DFT results

compound	space group	system	functional	remark	result
loss of one H atom from adsorbed CH<sub>3</sub>NHCH<sub>2</sub> to the Cu(111) surface, leaving CH<sub>3</sub>NHCH* and H*	-	-	RPBE//rev-vdW-DF2	not checked against measurements	energy of reaction with all species adsorbed separately 0.33 eV
the reaction W(C6H6)2(g) + 5 SiH2I2(g) → WSi2(s) + 3 SiI2(g) + 6 C2H2(g) + 3 H2(g) + 4 HI(g)	-	-	ωB97M-V with measured sublimation enthalpies and rev-vdW-DF2's formation energy of the solid	this method missed its lab check	enthalpy of reaction at 298 K 15.71 eV
a-SiO<sub>2</sub> surface terminated by 4.1 Si-CH<sub>3</sub> nm⁻²	-	reaction Mo(CO)6 → Mo(CO)5* + CO, 1.45 nm² of surface per supercell	ωB97M-V//r2SCAN+rVV10	r2SCAN+rVV10 missed its lab check on barriers; may include the release of crowding strain; one patch of a glass that a learned potential made; the slab may have a lower form	reaction barrier from the adsorbed state 1.24 eV; E<sub>TS</sub> relative to the separated reactants 0.65 eV
Si self-diffusion along the Σ5 (210)[001] symmetric tilt grain boundary in diamond-cubic Si	-	charge 0	DFT-r2SCAN	not checked against measurements	V_Si formation energy 2.13 eV; Si self-interstitial formation energy 2.81 eV
(0001)-oriented β-Si<sub>3</sub>N<sub>4</sub> with 6.0 NH<sub>2</sub> and 6.0 NH surface species per nm²	-	band of the antisymmetric N-H stretch of weakly hydrogen-bonded NH2 bonded to Si (4 modes per cell) at the reacting site after the step N-H* + MoF6 → N-MoF5* + HF, computational cell 1.5 nm² in area	rev-vdW-DF2	such values missed their lab check in r2SCAN+rVV10; the product may have lower forms	intensity-weighted mean harmonic frequency 3506 1/cm
amorphous-phase InGaZnO<sub>4</sub>	-	O atom (neighbours Zn at 1.91 Å (which has 4 O), Zn at 2.06 Å (5 O), In at 2.15 Å (5 O), In at 2.35 Å (6 O); 1.79 Å from the defect) at an O vacancy (charge +2; the missing O was bonded to 1 In, 1 Ga and 1 Zn; nearest metals In at 2.1 Å, Ga at 2.3 Å, Zn at 2.4 Å, In at 3.0 Å and In at 3.4 Å)	r2SCAN with half a core hole	such values missed their lab check; a learned potential made the glass	O K-edge XAS onset shift vs. the same atom in the defect-free structure -0.25 eV; O K-edge XANES centroid shift (same atom, with defect minus without) -0.36 eV
freestanding (110)-oriented tetragonal HfO<sub>2</sub> (P42/nmc) thin film with a thickness of 2 cation layers	-	hkl in the 3.6 × 3.6 × 5.2 Å cell setting, O → 2 F substitution at a coverage of 2 per 26 Å² on each surface	r2SCAN on r2SCAN+rVV10 geometries	not checked against measurements; the film left that phase as it relaxed, and what it became depends on the search	surface excess energy per unit area, averaged over the top and bottom surfaces and referenced to the crystal and free HF and H<sub>2</sub>O at 0 K -1.688 J m⁻²; relative energy ΔE with the bulk m-phase (P21/c) and isolated HF and H<sub>2</sub>O at 0 K as reference states -1222.5 meV per cation; magnitude of the vacuum potential step across the slab 0.00 eV
FeSi-type rhodium monosilicide	-	-	r2SCAN + Boltzmann transport with electron-phonon scattering	this method missed its lab check on Hall coefficients for a constant mean free path	ordinary Hall coefficient R<sub>0</sub> in the weak-field limit at 295 K (negative for electron-like carriers) -55.3 ×10⁻¹⁰ m³/C; phonon-limited μ<sub>H</sub>(295 K) 86 cm2/V·s
Ru(0001) (clean surface)	-	reaction RuCpEt(CO)2 → C9H9O2Ru* + H* (by C-H scission; RuCpEt(CO)2 = dicarbonyl(cyclopentadienyl)(ethyl)ruthenium), 1.01 nm² of surface per supercell	r2SCAN+rVV10	-	QTAIM charge of the reacting C atom at the transition state -0.23 e; QTAIM charge of the reacting H atom at the transition state 0.00 e
C2 adsorbed on Si-terminated CoSi<sub>2</sub>(111) with 16.1 × 10¹⁴ atoms/cm² of predeposited Si	-	slab area 1.12 × 10⁻¹⁴ cm² per cell	RPBE//rev-vdW-DF2	the same calculation in rev-vdW-DF2 missed its lab check on clean surfaces	energy of formation from CH<sub>4</sub>(g) and H<sub>2</sub>(g) 5.61 eV; change in E<sub>ads</sub> with respect to the pristine surface (positive = less strongly bound) 1.00 eV
Al(CH<sub>3</sub>)F<sub>2</sub> on Al-terminated RuAl(100)	-	-	r2SCAN+rVV10//rev-vdW-DF2	the same calculation in rev-vdW-DF2 missed its lab check	E<sub>ads</sub> (negative if bound) -2.73 eV; E<sub>f</sub> (vs. Al(s), CH<sub>4</sub>(g), HF(g), H<sub>2</sub>(g)) -4.75 eV
aqueous [SnF5(H2O)]⁻	-	octahedral, singlet	ωB97M-V/SMD//B3LYP-D4 with 12 explicit outer waters	-	net intrinsic atomic orbital charge of the outer-sphere water molecules -0.01 e
the reaction Mo(NH2)I2* → Mo(NH2)I* + I* on Mo/N-terminated β-Mo2N(001)	-	-	r2SCAN+rVV10//rev-vdW-DF2	this method puts whole depositions too far uphill; the program warned about an electronic state	energy of reaction with all species adsorbed separately -0.40 eV
β-gallium sesquioxide	C2/m, No. 12	calcium-hydrogen pair (Ca<sub>Ga</sub>–H<sub>i</sub>), charge 0, at a 6-fold site of Ga, C1 symmetry, atom: the defect's H, with 1 O as neighbours	DFT-r2SCAN	-	H···A distance (A = nearest acceptor faced by O–H, here O) 1.61 Å; R(O···O) to the nearest acceptor faced by the O–H group 2.62 Å; O-H···O angle to the nearest acceptor that the O-H bond points toward 177 °
isolated W adatom on Ir(100)	-	-	transition-state theory on RPBE with r2SCAN+rVV10's prefactor	the same calculation in r2SCAN+rVV10 missed its lab check on barriers; the prefactor is assumed, and may be tenfold off	per-path rate constant for adatom exchange with a surface atom at 25 °C 0.011 s⁻¹; per-path rate constant for adatom exchange with a surface atom at 100 °C 8.4 s⁻¹; per-path rate constant for adatom exchange with a surface atom at 250 °C 16000 s⁻¹; per-path rate constant for adatom exchange with a surface atom at 400 °C 1.1e+06 s⁻¹
amorphous In-Zn oxide (In:Zn = 1:3)	-	hydroxyl's O at interstitial H (charge +1)	r2SCAN with half a core hole	such values missed their lab check; a learned potential made the glass; some sites include a lasting rearrangement of the glass	O K-edge XAS onset energy averaged over 15 sites (at a cross section of 0.25 Mb, broadened by 1 eV, aligned to the experimental ZnO peak) 533.45 eV; lowest O K-edge XAS onset energy among 15 sites (at a cross section of 0.25 Mb, broadened by 1 eV, aligned to the experimental ZnO peak) 532.76 eV; upper end of the range of oxygen K-edge onsets across 15 sites (defined at 0.25 Mb, 1 eV spectral broadening, energy axis calibrated with the measured ZnO peak) 534.03 eV; spread (1 s.d.) of the X-ray absorption onset at the oxygen K edge among 15 sites 0.40 eV; average O K-edge XAS onset for the 3 atoms with 1 In and 2 Zn nearest neighbors (σ<sub>abs</sub> = 0.25 Mb, 1 eV broadening, calibrated against the measured peak of ZnO) 533.40 eV; site-averaged O K-edge XANES onset energy (9 sites with 3 Zn nearest neighbors, 0.25 Mb cross-section criterion, 1 eV broadening, energy scale aligned with the measured ZnO peak) 533.69 eV
shorted metal-ferroelectric-metal structure of Pca2_1 Hf<sub>0.5</sub>Zr<sub>0.5</sub>O<sub>2</sub>(111) with Ru(0001) as top and bottom electrodes	-	6 cation planes thick, ordered alloy, hcp Ru strained to fit the film, abrupt single-domain model, polarization counted from cubic fluorite, polarized from bottom to top, with one added O atom just above cation plane 1 from the bottom (by its place in the cubic fluorite), one per 45 Å², neutral cell	LDA on r2SCAN+rVV10 geometries	not checked against measurements; the defect is spread over several sites	formation energy of the added O (relative to O2 at 0 K, uncorrected) -2.26 eV
ZnF<sub>2</sub>(110) surface	-	ligand transfer F* + AlCl(CH3)2 → CH3* + AlFCl(CH3), which hands CH3 to a top Zn atom (originally bonded to 5 F), periodic surface cell, 1.65 nm² in area	ωB97M-V//r2SCAN+rVV10	r2SCAN+rVV10 missed its lab check on barriers; a higher saddle may lie on the way	energy barrier from the adsorbed state 0.05 eV; transition state energy with respect to the separated reactants -2.08 eV; reverse activation barrier relative to the adsorbed products 0.00 eV; overall activation barrier including product desorption (maximum energy increase from any state to a subsequent one) 2.50 eV
the gas-phase ion-pair formation e⁻ + SiH2(py) → SiH(py)⁺ + H⁻ + e⁻	-	py: pyridine	CCSD(T)//ωB97X-D3(BJ)	not checked against measurements	thermochemical reaction threshold ΔE(0 K) 8.25 eV
gaseous ZnCl2(thf)⁺	-	doublet, cation of: dichloro(tetrahydrofuran)zinc	ωB97X-D3(BJ)	-	Hirshfeld charge of the zinc atom 0.62 e; q<sub>Hirshfeld</sub> per Cl atom -0.03 e; Hirshfeld charge on the tetrahydrofuran ligand 0.43 e; spin population (Hirshfeld) of the zinc atom 0.01; integrated spin density on each Cl atom (Hirshfeld partitioning) 0.50; Hirshfeld spin population on the tetrahydrofuran ligand 0.00
near-interfacial V_O defect with one N atom added, a-Al<sub>2</sub>O<sub>3</sub> on a-InGaZn<sub>4</sub>O<sub>7</sub>	-	a-Al<sub>2</sub>O<sub>3</sub> side of interface 1, d = 0.1 Å	DFT-r2SCAN	one site in one model; a nearby site is lower; a lower state of another sort isn't counted; a lower structure may be missing; includes a wider rearrangement of the stack; not checked against measurements	nitrogen binding energy (positive when bound, relative to the free atom) for a charge-conserving reaction at q = +2 2.76 eV; binding energy of N relative to a free N atom (positive if bound), Fermi level at the VBM of amorphous InGaZn<sub>4</sub>O<sub>7</sub> 2.76 eV; nitrogen binding energy (positive when bound, relative to the free atom) for a midgap Fermi level in amorphous InGaZn<sub>4</sub>O<sub>7</sub> 2.76 eV
V(001)/P4mm-PbTiO<sub>3</sub>(001)/V(001) junction in short circuit	-	17 cation planes thick, ending in TiO2, bcc V strained to fit the film, abrupt single-domain model, planes counted from the interface that the polarization points away from	r2SCAN+rVV10	not checked against measurements; the electrode is strained by up to 7.9%	layer-resolved out-of-plane cation–anion polar shift (cation layer 1) 0.42 Å; layer-resolved out-of-plane cation–anion polar shift (cation layer 2) 0.49 Å; layer-resolved out-of-plane cation–anion polar shift (cation layer 3) 0.35 Å; layer-resolved out-of-plane cation–anion polar shift (cation layer 4) 0.49 Å; layer-resolved out-of-plane cation–anion polar shift (cation layer 5) 0.35 Å; layer-resolved out-of-plane cation–anion polar shift (cation layer 6) 0.48 Å
hydrogenated amorphous silicon carbonitride (SiCN:H) with 39% H (modelled as Si36N22C28H54)	-	one Xe atom	r2SCAN on r2SCAN+rVV10 geometries	not checked against measurements; the glass is a bond-switching model	median of E<sub>TS</sub> − E<sub>gas</sub> for permeation over 5 cells (TS: highest point of the easiest path through the glass, gas: free-gas reference state) 1.80 eV; diffusion energy barrier ΔE<sub>diff</sub> (top of the easiest pathway through the glass, with the lowest-energy site as zero), median value for 5 cells 1.52 eV
alpha-AlF<sub>3</sub> (01-12) slab with one surplus AlF<sub>3</sub> formula unit on the surface	-	reaction Al* + F* + SiCl4(g) → AlCl* + SiFCl3(g) at the added Al atom (originally bonded to 5 F), periodic surface cell, 1.92 nm² in area	ωB97M-V//r2SCAN+rVV10	not checked against measurements	reaction energy of ligand uptake -0.24 eV
gas-phase dissociative electron attachment e⁻ + Hf(MeCp)2Me(OMe) → Hf(MeCp)2Me⁻ + OCH3	-	-	B2GP-PLYP-D3(BJ)//ωB97X-D3(BJ)	not checked against measurements	thermochemical reaction threshold ΔE(0 K) 4.48 eV
4H-carborundum	-	palladium dopant on a carbon site (Pd<sub>C</sub>), 4H host, defect with net charge +2 on the hexagonal carbon lattice site	DFT-HSE06	from a small supercell, whose images affect the defect strongly	on-site force constant of Pd along the softest direction 16.5 eV/Å²; on-site IFC of Pd (intermediate axis) 16.5 eV/Å²; on-site force constant of Pd along the stiffest direction 17.8 eV/Å²
Mn at the Σ5 (210)[001] symmetric tilt grain boundary in fcc Rh	-	replacing Rh, 1.24 solute atoms per nm²	LDA + Landauer transport	the same calculation in r2SCAN missed its lab check on pure metals' clean boundaries; what a magnetic solute adds depends strongly on the functional; may not be converged	solute contribution to the specific grain boundary resistance 0.037 fΩ m²; RA 0.353 fΩ m²; mean electron reflection probability 45.3 %; area-normalized Landauer conductance 1.283 ×10¹⁵ S/m²
layered hexagonal (held flat) AlN with Gd on 33.3% of the cation sites	-	clamped to the wurtzite phase's (0001) plane at +3% biaxial strain, one quasi-random Al32Gd16N48 cell	r2SCAN+rVV10	not checked against measurements	energy referenced to the wurtzite film 237.5 meV per formula unit
a-Ta<sub>2</sub>O<sub>5</sub> with a surface OH coverage of 4.7 per nm²	-	reaction [C2H5O]* + HfCl4 → Cl* + [C2H5O]HfCl3 at a full inhibitor layer of ethanol (bound by EtOH + OH* → C2H5O* + H2O; 4.7 per nm²), 1.27 nm² of surface per supercell	r2SCAN+rVV10	not checked against measurements; one patch of a glass that a learned potential made; the slab has a lower form	ΔE, separated reactants → separated products 0.06 eV
a-Al<sub>2</sub>O<sub>3</sub> with a surface OH coverage of 7.2 per nm²	-	reaction MoCp2H2 → MoH(C5H5)2* + H* (MoCp2H2 = bis(cyclopentadienyl)dihydridomolybdenum), 1.11 nm² surface unit cell, gas-phase pressure of 10 Pa	transition-state theory on ωB97M-V//r2SCAN+rVV10	r2SCAN+rVV10 missed its lab check on sticking probabilities; one patch of a glass that a learned potential made; the product can fall back, so it assumes a further step that takes 1 s; the slab has a lower form; with estimated vibrations	log10 of net reaction events per site per second at 150 °C, disregarding competing reactions -20.5; log10 of net reaction events per site per second at 250 °C, disregarding competing reactions -19.0; log10 of net reaction events per site per second at 350 °C, disregarding competing reactions -18.1; log10 of net reaction events per site per second at 450 °C, disregarding competing reactions -17.5
gaseous Cr(OH)2	-	name: dihydroxochromium	ωB97M-V//ωB97X-D3(BJ)	not checked against measurements	vertical ionization energy 8.56 eV; adiabatic ionization energy 8.10 eV; electron affinity (adiabatic) 0.83 eV; vertical detachment energy of the anion 1.23 eV
rutile TiO2	P42/mnm	vacancy of O, charge +1, spin 1/2, about Cs symmetry, nucleus: Ti with 6 O at 1.91 to 1.99 Å, 3.51 Å from the atom with the most spin	DD-PBE0 on HSE06 geometries	not checked against measurements; the defect's images may have set the spin's place; its structure isn't quite that of the measured centre; the sign means little, as η is near 1	⁴⁷Ti quadrupolar coupling constant -12.5 MHz